First-principles data

Calculations on the etch step (*O)3SiCl + HCl(g) → (*O)2SiCl2 + *OH (HCl breaking the Si-O back bond) on amorphous SiO<sub>2</sub> with a surface OH density of 4.1 nm⁻² (Si site with initial Si-O bond lengths of 1.61, 1.62 and 1.64 Å and Si-Cl of 2.04 Å, cleavage of the 1.64 Å bond, 1.45 nm² surface cell) with r2SCAN+rVV10 (remark: this method missed its lab check on barriers; one patch of a glass that a learned potential made; one site of one small amorphous model; the reference surface relaxed to a lower form; the surface is metastable, as it has a lower form) yield an E<sub>a</sub> (from the adsorbed state) of 1.32 eV, a barrier height relative to the separated reactants of 0.86 eV and an E<sub>a</sub>,rev of 1.49 eV.

With r2SCAN+rVV10, we obtain for (Si, Ce) co-doped monoclinic ZrO<sub>2</sub> (P21/c) with 6.25% Si and 6.25% Ce on the cation sites (zero stress, one Zr<sub>28</sub>Si<sub>2</sub>Ce<sub>2</sub>O<sub>64</sub> special quasirandom structure (SQS)) (remark: not checked against measurements; the monoclinic phase is strongly distorted) a VRH bulk modulus of 165 GPa and a polycrystalline shear modulus in the Hill approximation of 78 GPa.

Calculations on an O atom (neighbours Zn at 1.92 Å (which has 4 O), Zn at 1.94 Å (4 O), In at 2.01 Å (4 O); 3.12 Å from the defect) at an O vacancy (charge +2; the missing O was bonded to 3 In; nearest metals In at 2.5 Å, In at 2.5 Å, In at 2.5 Å, In at 3.3 Å and Zn at 3.4 Å) in a-InGaZnO (In:Ga:Zn = 2:1:2) with LAK on r2SCAN geometries (remark: such values missed their lab check; a learned potential made the glass; includes a lasting rearrangement of the glass) yield a ¹⁷O quadrupolar coupling constant C_Q of 5.64 MHz and an asymmetry parameter of the nuclear quadrupole interaction of 0.60.

Calculations on a Ga atom (neighbours O at 1.87, 1.88, 1.97 and 2.00 Å; nearest metal Ga at 2.94 Å; 4.05 Å from the defect) with the most spin in its sphere at an O vacancy holding one H (charge 0; as H on metal; the missing O was bonded to 1 In, 2 Ga and 1 Zn; nearest metals Ga at 1.8 Å, Zn at 2.1 Å, In at 2.3 Å, Ga at 2.5 Å and Ga at 3.5 Å) in a-InGaZnO (In:Ga:Zn = 1:4:1) with HSE06 on r2SCAN geometries (remark: not checked against measurements; a learned potential made the glass; it may ionize in a larger cell; this method's Ga and In couplings were 30 to 70% too small in two measured radicals; the isotropic part lacks core polarization; this form is never the stable one in HSE06) yield a Fermi contact term of the ⁶⁹Ga nucleus of 2558 MHz, a principal ⁶⁹Ga hyperfine coupling constant of smallest magnitude of 2501 MHz, a ⁶⁹Ga HFC tensor principal value of intermediate magnitude of 2502 MHz and a largest-magnitude ⁶⁹Ga A-tensor principal component of 2671 MHz.

Calculations on a pair of identically oriented InSe monolayers undergoing interlayer slip from AbbA BccB to AbbA CaaC stacking (under -4% biaxial strain, stacking listed bottom to top, anions in uppercase) with optB86b-vdW (remark: not checked against measurements; sensitive to the choice of valence shells) yield a formation energy of a shear domain wall within the FK model of 0.601 eV/nm, a tensile domain wall energy γ<sub>DW</sub> from the Frenkel-Kontorova model of 1.050 eV/nm and a tensile domain wall thickness in the FK model of 6.64 nm.

With LAK on r2SCAN geometries, we obtain for a Ga atom (bonded to 5 O; 3.79 Å from the defect) at an O vacancy (charge +2; the missing O was bonded to 1 In, 1 Ga and 1 Zn; nearest metals In at 2.8 Å, Zn at 2.9 Å, Ga at 3.1 Å, In at 3.3 Å and Ga at 3.5 Å) in amorphous In-Ga-Zn oxide (In:Ga:Zn = 2:3:1) (remark: such values missed their lab check; a learned potential made the glass; includes a lasting rearrangement of the glass) a ⁷¹Ga quadrupole coupling C_Q (eQV_zz/h) of 5.5 MHz.

Calculations on an O vacancy with 2 added H near the a-SiO<sub>2</sub>/a-InGaZnO<sub>4</sub> interface (model 2) (0.5 Å into the a-InGaZnO<sub>4</sub> from interface 1) with HSE06 hybrid DFT (remark: one site in one model; the passivant doesn't stay bonded at the defect) yield a net spin polarization N↑ − N↓ in charge state +4 of 0.00 μB.

Calculations on an O atom (bonded to 3 In and 1 Ga; 3.43 Å from the defect) at interstitial H (charge +1; as a hydroxyl; nearest metals Zn at 2.4 Å, Zn at 2.5 Å, Zn at 2.6 Å, Ga at 2.6 Å and In at 2.6 Å) in amorphous InGaZnO4 (cooled at 270 K/ps) with r2SCAN meta-GGA (remark: such values missed their lab check; a learned potential made the glass) yield a ¹⁷O quadrupolar coupling constant C_Q of 1.63 MHz and an asymmetry parameter of the nuclear quadrupole interaction of 0.36.

With r2SCAN+rVV10 on rev-vdW-DF2 geometries, we obtain for an ordered monolayer of the phosphonic acid C6H7O3P (R-PO(OH)2 → RPO3* + H2, R = phenyl) on bare W(110) substrate (packing density 4.04 molecules/nm², 2 per supercell) (remark: this kind of calculation missed its lab check; such changes were mostly too negative) an overlayer-induced change in work function ΔW of -1.89 eV.

With transition-state theory on rev-vdW-DF2//r2SCAN+rVV10, we obtain for tetrakis(dimethylamido)hafnium adsorbed on a full inhibitor layer of acetic acid (bound by AcOH + OH* → C2H3O2* + H2O; 3.8 per nm²), less one molecule per cell, on native-oxide model for ruthenium consisting of a disordered RuO<sub>2</sub> layer on Ru(0001) with 3.8 OH per square nanometre (in-plane cell area 1.57 nm²) (remark: not checked against measurements; a better pose may have been missed; its electronic state is in doubt; one patch of a glass that a learned potential made; the reference layer relaxed to a lower form; with estimated vibrations) an Arrhenius activation energy of molecular desorption at 250 °C of 0.77 eV, a log10(k<sub>des</sub>/s⁻¹) for molecular desorption at 150 °C of 9.9, a log10(k<sub>des</sub>/s⁻¹) for molecular desorption at 250 °C of 11.6 and a log10(k<sub>des</sub>/s⁻¹) for molecular desorption at 350 °C of 12.8.

With r2SCAN+rVV10, we obtain for the reaction [C2H2N3]* + MoO2Cl2 → Cl* + [C2H2N3]MoO2Cl at a full inhibitor layer of 1,2,4-triazole (bound by triazole + NH2* → C2H2N3* + NH3; 3.4 per nm²) on amorphous Si3N4 with 4.3 NH2 and 4.3 NH per nm² (1.16 nm² cell) (remark: an unconfirmed saddle; one patch of a glass that a learned potential made; the slab has a lower form) a Bader charge on the reacting Si atom in the transition state of 3.11 e, a Bader charge on the reacting N atom in the transition state of -0.78 e, a Bader charge on the reacting Mo atom in the transition state of 2.51 e and a Bader charge on the reacting Cl atom in the transition state of -0.70 e.

With RPBE//rev-vdW-DF2, we obtain for the reaction AlH3(N(CH3)3)* → AlH3* + N(CH3)3* on Al/Ni-terminated NiAl(110) precovered with 3.7 (Cp) per nm² (slab cell with a surface area of 1.64 nm²) (remark: only an estimate, as no saddle converged; the top lies below the separated reactants or products) a transition-state energy referenced to the vapour-phase reactant of 0.37 eV.